According to r²SCAN, BaCu4S3 in Cmcm has a hole mass along the a-axis of 0.21 m0, an effective mass of holes in the c direction of 1.5 m0 and a b-axis hole mass m<sub>h</sub>,b of 1.9 m0.
According to r2SCAN+rVV10, tetragonal Rb<sub>2</sub>CdBr<sub>2</sub>Cl<sub>2</sub> in I4/mmm has an effective hole mass parallel to the ab plane of 2.6 m0 and an effective mass of holes in the c direction of 5.5 m0.
According to r2SCAN+rVV10, monoclinic C<sub>10</sub>H<sub>10</sub>F<sub>2</sub>N<sub>2</sub>O<sub>4</sub> in P2<sub>1</sub> has a b-axis hole mass m<sub>h</sub>,b of 12 m0.
At the r²SCAN level, rhombohedral Rb<sub>3</sub>CeAc<sub>3</sub>O<sub>8</sub> in R-3m shows an effective hole mass parallel to the ab plane of 1.5 m0 and an effective mass of holes in the c direction of 3.3 m0.
At the r2SCAN+U+rVV10 level, monoclinic WOF<sub>3</sub> in C2/m shows a hole effective mass along [101] of 0.99 m0 and a b-axis hole mass m<sub>h</sub>,b of 18 m0.
At the r²SCAN level, tetragonal Ba<sub>3</sub>Lu<sub>2</sub>O<sub>5</sub>Te in P4/mmm shows an effective hole mass parallel to the ab plane of 0.57 m0.
At the r²SCAN level, tetragonal Am<sub>2</sub>ReO<sub>5</sub> in I4/m shows an effective hole mass parallel to the ab plane of 11 m0 and an effective mass of holes in the c direction of 21 m0.
At the r2SCAN+rVV10 level, monoclinic C<sub>16</sub>H<sub>21</sub>N<sub>3</sub> in Cc shows a b-axis hole mass m<sub>h</sub>,b of 50 m0.
According to r2SCAN+rVV10, monoclinic Cs<sub>3</sub>GdO<sub>3</sub> in C2/m has an effective mass of holes in a direction inclined at 16° to [101] of 9.2 m0, a b-axis hole mass m<sub>h</sub>,b of 11 m0 and an effective mass of holes in a direction inclined at 19° to [10−1] of 13 m0.
At the r²SCAN level, monoclinic Cs<sub>2</sub>Rb<sub>2</sub>P<sub>2</sub>O<sub>7</sub> in C2/m shows a b-axis hole mass m<sub>h</sub>,b of 4.7 m0 and a hole effective mass at 4° from the a axis of 5.5 m0.
At the r²SCAN level, TlSr3RhO6 in R-3c shows an effective hole mass parallel to the ab plane of 6.5 m0 and an effective mass of holes in the c direction of 1.4 m0.
According to r²SCAN, triclinic MgV<sub>2</sub>Te<sub>2</sub>O<sub>10</sub> in P-1 has an effective mass of holes at 23° to the b-axis of 0.75 m0, a hole eff. mass (16° from c) of 2.5 m0 and a hole effective mass at 7° from the normal to the bc plane of 11 m0.
At the r²SCAN level, Li4Tb3TmSe8 in R-3m shows an effective hole mass parallel to the ab plane of 1.9 m0 and an effective mass of holes in the c direction of 0.35 m0.
At the r2SCAN+rVV10 level, C5H2AgN5 in Pna21 shows an effective mass of holes in the c direction of 4.0 m0 and a hole mass along the a-axis of 4.3 m0.
According to r²SCAN, KAcCr2O8 in P-3m1 has an effective hole mass parallel to the ab plane of 3.3 m0 and an effective mass of holes in the c direction of 19 m0.
According to r2SCAN+U, Sr3Nb2VO9 in P-3m1 has an effective hole mass parallel to the ab plane of 1.3 m0 and an effective mass of holes in the c direction of 24 m0.